Compound & Symmetry & System & Functional & Remark & Result \\
\hline
Zr$_{3}$NbBi & - & film, in (001) orientation,, about 11 Å thick (on the ordered crystal's own axes) & r2SCAN & - & workfunction 3.98 eV \\
La$_{2}$CoNiO$_{6}$ & R$\bar{3}$, No. 148 & Sn-on-Ni substitution (Sn$_\text{Ni}$), 1 in 4 & r2SCAN & - & net spin magnetisation per cell 7.987 Bohr magnetons; highest spin moment of any atom 1.576 Bohr magnetons \\
BaGa$_{3}$Al$_{4}$ & P4/mmm, No. 123 & neutral Ga-site vacancy (V$_\text{Ga}$) (5-fold site), 32-atom cell & r2SCAN+SOC & - & electronic DOS in a window of about ±0.4 eV centered on the Fermi energy 0.263 states/eV per atom \\
TiNb$_{3}$C$_{2}$P$_{2}$ (11$\bar{2}$0) surface & P3m1, No. 156 & 8.1 Å film & LDA & - & electronic DOS in a window of about ±0.2 eV centered on the Fermi energy 0.559 states/eV per atom \\
RuGaF$_{6}$ & R$\bar{3}$, No. 148 & neutral F self-interstitial (F$_\text{i}$), 32-atom cell & vdW-DF-cx & doubtful & theoretical width of the largest electronic gap close to E$_{F}$ 0.613 eV \\
Mg$_{6}$CuGaO$_{8}$ & P4/mmm, No. 123 & neutral Ga antisite on the Mg site (Ga$_\text{Mg}$) (site 2 of 3), 32-atom cell & SG4 & - & electronic DOS in a window of about ±0.4 eV centered on the Fermi energy 0.082 states/eV per atom \\
Cd$_{3}$ZnSSe$_{3}$ & Amm2, No. 38 & - & B3PW91 & - & theoretical band-gap energy 1.81 eV \\
ZrTiGe2Te2 & P4mm & neutral Ti vacancy, 24-atom cell, from the pure elements & PBEsol & - & formation energy 2.46 eV \\
Ta$_{2}$Ru$_{3}$Co$_{3}$ & P$\bar{4}$m2, No. 115 & - & HSE06 & - & electronic DOS in a window of about ±0.4 eV centered on the Fermi energy 0.620 states/eV per atom \\
half-Heusler ZrRuSb & - & Pb-on-Sb substitution (Pb$_\text{Sb}$), 1 in 8 & SG4 & - & electronic DOS in a window of about ±0.4 eV centered on the Fermi energy 1.095 states/eV per atom \\
Cu$_{2}$Sn$_{2}$P$_{3}$Sb & C2, No. 5 & - & HSE06 & - & theoretical band-gap energy 0.00 eV \\
In$_{3}$AlAs$_{2}$Sb$_{2}$ (11$\bar{2}$0) surface & P3m1, No. 156 & 10.9 Å film & HISS+SOC & - & CBM depth below vacuum 3.72 eV \\